Computed values

## CaSn2S3 (I4/mmm)
PET-OMAD-S (machine-learned potential) results
remark: without LO-TO splitting
top zone-centre optical mode: 224 cm⁻¹

## GaIn4P2As3 (Imm2, No. 44)
DFT-r2SCAN results
ΔHf: -0.38 eV/atom

## Zn4SnSb (P4/mmm, No. 123)
DFT-PBEsol results
lowest zone-center optical phonon frequency (negative if imaginary): 12.14 cm⁻¹

## RuPb2 (I4/mcm, No. 140), at 6 GPa
DFT-PBEsol results
electronic DOS in a window of about ±0.2 eV centered on the Fermi energy: 0.821 states/eV per atom

## TaMoB2 (C2)
DFT-PBEsol results
electronic DOS in a window of about ±0.4 eV centered on the Fermi energy: 0.350 states/eV per atom

## MgAl2B2O7 (R32, No. 155)
DFT-PBEsol results
remark: without LO-TO splitting
top zone-centre optical mode: 1277 cm⁻¹

## Fr2Na3Cl5 (C2/m)
DFT-r2SCAN results
me*: 0.38 m₀

## BeZnS2 (I-42d, No. 122)
DFT-HSE06 results
theoretical band gap: 4.15 eV

## 3R-MoSe2 (R3m, No. 160), +0.5% uniaxial strain along [1-100]
rVV10 results
mean atomic volume: 21.3 Å3/atom

## Pb2HgZn3O6 (P3m1)
DFT-HSE06 results
mean atomic volume: 15.6 Å3/atom

## Ta5Nb (P4/mmm, No. 123)
DFT-HSE06 results
theoretical band gap: 0.00 eV

## Pb3SnSeTe3 (P4/mmm, No. 123), +3% biaxial strain in the (001) plane
GFN1-xTB (tight binding) results
remark: without LO-TO splitting
top zone-centre optical mode: 179 cm⁻¹

## Cs2NaRhF6 (Fm-3m)
r2SCAN50 results
theoretical band gap: 8.88 eV

## Si5C3 (R3m, No. 160), +1% uniaxial strain along [0001]
DFT-r2SCAN results
average transverse strain: -0.142 %

## Hf2FeCu (Fm-3m)
r2SCAN+rVV10 results
ΔHf: -0.12 eV/atom

## In4Al3As2Sb5 (R3m, No. 160)
CAM-B3LYP results
mean atomic volume: 30.5 Å3/atom